Simulation summary

[r²SCAN+rVV10] silicon (100)-(2×1) with a single fluorine on each dimer atom, etch step (*Si)2(*SiF)SiF → the surface without it + SiF2(g) (SiF2 leaving, with its neighbour's F), 1.18 nm² cell (remark: the saddle covers only part of the step): Si-F distance at the transition state (a bond that the reaction forms) = 1.77 Å, Si-F distance at the transition state (a bond that the reaction breaks) = 2.11 Å, Si-Si distance at the transition state (a bond that the reaction breaks, shortest of 3) = 2.35 Å, Si-Si distance at the transition state (a bond that the reaction breaks, longest of 3) = 2.42 Å, lower bound on the transition state's imaginary frequency = 176 cm-1
[r²SCAN+rVV10] a-SiO2 (4.1 OH/nm²), etch step (*O)3SiF + CF4(g) → (*O)2SiF2 + *OCF3 (CF4 breaking the Si-O back bond), at the Si that starts bonded to F at 1.56, O at 1.61, O at 1.62 and O at 1.63 Å, whose 1.63 Å bond breaks, 1.45 nm² cell (remark: one patch of a glass that a learned potential made; one site of one small amorphous model; the surface is metastable, as it has a lower form): Si-F distance at the transition state (a bond that the reaction forms) = 1.72 Å, O-C distance at the transition state (a bond that the reaction forms) = 2.59 Å, F-C distance at the transition state (a bond that the reaction breaks) = 2.50 Å, Si-O distance at the transition state (a bond that the reaction breaks) = 1.71 Å